Calculated properties

Q: What does r2SCAN, averaged at 300 K give for YLa3O6 (Pm)?
A: The mean hole mass is 2.76 mₑ.

Q: What does r2SCAN+rVV10, averaged at 300 K give for Sr(OH)2·H2O (Cm)?
A: The mean hole mass is 6.98 mₑ.